Calculated properties

## dissociation of adsorbed CH2CC into adsorbed CHCC and H on the Al/Ru-terminated RuAl(110) surface
rev-vdW-DF2 results
remark: not checked against measurements
reaction energy with each species adsorbed separately: -0.17 eV

## 4H-SiC(0001), with one OH on each top Si atom, ordered monolayer of the aminosilane C15H36N2Si (O-H* + R-SiMe2(NMe2) → O-SiMe2R* + HNMe2, R = 11-aminoundecyl), 3.05 molecules per nm², 1 per cell
rev-vdW-DF2 results
remark: not checked against measurements; on the hexagonally stacked one of this polytype's two terraces
energy change per molecule on reaction of the gas with the uncoated surface (negative if energy is released): -0.97 eV
monolayer formation energy per unit area from the uncoated surface and the gas (negative if favourable): -3.0 eV/nm²

## the reaction Co(NO)* → Co* + NO* on Co/Si-terminated CoSi2(110)
harmonic transition-state theory on RPBE//rev-vdW-DF2 results
log10 k_f(200 °C) in s⁻¹: 11.9
log10 k_f(300 °C) in s⁻¹: 12.2
log10 k_f(400 °C) in s⁻¹: 12.5
log10 of the reverse rate constant in s⁻¹ at 300 °C, per site at unit coverages: 4.1

## surface reaction CCCH2O_ads → CCCHO_ads + H_ads on single-crystal Ir(100)
optB88-vdW//rev-vdW-DF2 results
remark: the same calculation in rev-vdW-DF2 missed its lab check
forward barrier E_a,fwd, referenced to the adsorbed reactant: 0.88 eV

## ZrSiO4 (space group I41/amd), P on Si's site, net spin 1 μB at charge 0 and 0 μB at charge -1, in a metastable form at charge 0
DFT-r2SCAN results
remark: one charge is never the lowest (negative U); it has rearranged away from the named sites; a lower electronic state was found; one vibration describes it poorly; such values missed their lab check
mean number of phonons emitted (Huang–Rhys factor) on relaxing in charge state 0 from the charge -1 geometry: 38
accepting-mode phonon energy ħΩ for charge state 0, along the 0/-1 configuration coordinate: 71 meV
mean number of phonons emitted (Huang–Rhys factor) on relaxing in charge state -1 from the charge 0 geometry: 31
accepting-mode phonon energy ħΩ for charge state -1, along the 0/-1 configuration coordinate: 53 meV
full width at half maximum of the emission band at 0 K for hole capture at charge -1: 0.53 eV

## amorphous InGaZnO4 (cooled at 270 K/ps), metal with a share of the trapped electrons at an O vacancy holding one H (charge -1; with two electrons trapped on metals)
HSE06 ΔSCF on r2SCAN geometries results
remark: not checked against measurements; a learned potential made the glass; most sites may ionize in a larger cell; most sites include a lasting rearrangement of the glass; most sites are probably less stable than at charge +1
1σ spread of the Zn 2p core-level binding-energy shift over 11 sites where that atom is Zn: 0.49 eV

## the reaction Mo(CH2CHCH2)4* + O* → Mo(CH2CHCH2)3* + CH2CH(CH2)O* on Mo(110) precovered with 9.1 O per nm², 1.75 nm² cell
harmonic transition-state theory on rev-vdW-DF2 results
remark: this method missed its lab check on clean surfaces' barriers; the barrier may be far too high, as the path may not begin at the reactant's lowest pose; the path's real top is probably higher; only an estimate, as no saddle converged; may be too fast, as any rise to the separated fragments isn't counted
base-10 logarithm of the per-site forward rate constant in s⁻¹ at 200 °C and unit coverages: -13.8
base-10 logarithm of the per-site forward rate constant in s⁻¹ at 300 °C and unit coverages: -9.0
base-10 logarithm of the per-site forward rate constant in s⁻¹ at 400 °C and unit coverages: -5.6

## cubic GaAs (space group F-43m, cubic), Be replacing Ga at a full screw dislocation, Burgers vector 1/2⟨110⟩, line along ⟨110⟩, core structure: glide set, reconstructed with a double period, one defect per 16.0 Å of line
DFT-r2SCAN results
remark: not checked against measurements
Fermi level above the bulk VBM at which the defect at the core changes between charge states +1 and -1: 0.32 eV

## aqueous-phase reaction SiH3-SiH3 + HF2⁻ (Si–Si cleavage, Si cluster model), cluster-continuum, 1 added explicit waters, etchant at 1 M, addition–elimination via an adduct
PBE0-D3(BJ)/SMD//B3LYP-D4 results
remark: this method missed its lab check; with so few waters the separated reactants lie too high, so the etchant seems too reactive
Gibbs free energy of association of the separated reactants into the reactant complex at 25 °C: 31.9 kJ/mol
ΔG of the adduct intermediate with respect to the separate reactants at 25 °C: 63.7 kJ/mol
ΔG(TS2) vs. separated reactants (Si–Si cleavage, 2 H transfers, 25 °C): 99.2 kJ/mol
relative free energy of the product complex (PC) at 25 °C, with the sum of the isolated reactants set to zero: -55.3 kJ/mol

## (101) surface of α-cristobalite SiO2 with 4.9 Q³ silanols per nm², reaction Si-O-H* + SiMe3(NMe2) → Si-O-SiMe3* + HNMe2 (next cycle's ligand exchange; following O-H* + SiCl4 → O-SiCl3* + HCl and then O-SiCl3* + H2O → O-SiCl2(OH)* + HCl and then O-SiCl2(OH)* + H2O → O-SiCl(OH)2* + HCl and then O-SiCl(OH)2* + H2O → O-Si(OH)3* + HCl; the grafted Si is bonded to one O of the surface), periodic cell with a 1.63 nm² cross section
HSE06-D3(BJ)//r2SCAN+rVV10 results
remark: not checked against measurements
E(pre-reaction complex) − E(surface) − E(gas-phase reactant): -0.98 eV
reaction energy after byproduct desorption, relative to the separated reactants: -1.01 eV
reaction energy ΔE at the best site sampled, with reactants and products at infinite separation: -1.07 eV
reaction energy ΔE_r before product desorption, referenced to the separated reactants: -1.34 eV
desorption energy of the gas-phase product: 0.33 eV

## the second intermediate in the aqueous cleavage of the Si-O bond of SiF3-OSiH3 (a cluster model of SiO2) by OH⁻, 4 further explicit waters, etchant at 1 mol/L, associative path; at this point: adduct
B3LYP-D4/C-PCM results
internuclear distance of the scissile Si–O bond to the leaving group: 1.751 angstrom

## In-Ga-Zn oxide (amorphous, 2:1:2 metal atomic ratio), metal atom (of those within 4 Å) whose 1s level changes most at an O vacancy (charge +2)
LAK on r2SCAN geometries results
remark: such values missed their lab check; a learned potential made the glass; some sites include a lasting rearrangement of the glass
⁶⁷Zn nuclear quadrupole coupling constant C_Q (mean absolute value, 12 sites with Zn in that position): 29.6 MHz
⁶⁷Zn C_Q magnitude (min of 12 Zn sites): 17.9 MHz
upper end of the range of ⁶⁷Zn C_Q magnitudes across 12 sites occupied by zinc: 52.8 MHz
standard deviation (1σ) of the magnitude of the ⁶⁷Zn quadrupolar coupling constant C_Q over 12 Zn sites: 13.6 MHz
⟨abs(C_Q)⟩ of ⁶⁷Zn over 3 sites bonded to 3 O: 51.4 MHz
⟨abs(C_Q)⟩ of ⁶⁷Zn over 9 sites bonded to 4 O: 22.4 MHz

## In-Ga-Zn oxide (amorphous, 1:2:1 metal atomic ratio), O atom (bonded to 1 In and 2 Ga; 2.90 Å from the defect) at an O vacancy (charge +2; the missing O was bonded to 1 In and 3 Ga; nearest metals In at 2.0 Å, Ga at 2.3 Å, Ga at 2.3 Å, Ga at 2.6 Å and Ga at 3.4 Å)
HSE06 on r2SCAN geometries results
remark: such values missed their lab check; a learned potential made the glass; includes a lasting rearrangement of the glass
NQCC C_Q for ¹⁷O: 5.22 MHz

## clean β-Si3N4(0001) surface, C atom (bonded to 2 O, and to N of the surface) of intact adsorbed CO2, surface coverage 0.67 nm⁻²
r2SCAN ΔSCF on r2SCAN+rVV10 geometries results
remark: not checked against measurements; the surface is metastable, as it has a lower form
initial-state component of the C 1s binding energy shift with respect to C coordinated by 2 O atoms in gaseous CO2: 1.60 eV

## m-phase HfO2(001) on an amorphous SiO2 layer, O vacancy (charge +2; 4.6 Å into the amorphous SiO2 from the interface; nearest its centre are Si at 1.7 Å, O at 1.9 Å and O at 2.1 Å) in a stack
PBEsol on HSE06 geometries results
remark: atoms' shifts narrowly missed their lab check; one small model of the interface
initial-state O 1s core-electron binding energy shift (ΔCEBE) induced by the defect on one atom lying 3.3 Å from its centre, the lower in value of 2 classes at that radius: 1.55 eV
change in O 1s binding energy on introducing the defect (initial-state model, single atom, higher in value of 2 kinds of site 3.3 Å from the defect centre): 2.55 eV
defect-induced initial-state Si 2p core-level shift for one atom 3.4 Å from the defect center: 1.01 eV
defect-induced initial-state Si 2p core-level shift for one atom 3.6 Å from the defect center: 1.57 eV
defect-induced initial-state O 1s core-level shift for one atom 3.6 Å from the defect center: 0.70 eV

## β-ZrF4(100) surface, ligand transfer F* + TiCl4 → Cl* + TiFCl3, which hands Cl to a top Zr atom (originally bonded to 6 F; already with 1 Cl in place of as many F), lateral cell area of 1.54 nm²
ωB97M-V//r2SCAN+rVV10 results
remark: r2SCAN+rVV10 missed its lab check on barriers; a higher saddle may lie on the way; a lower path may exist
activation energy from the adsorbed state: 0.89 eV
transition state energy with respect to the separated reactants: 0.10 eV
reverse activation energy from the adsorbed products: 0.45 eV
overall barrier including desorption (largest rise from any state to a later one): 1.06 eV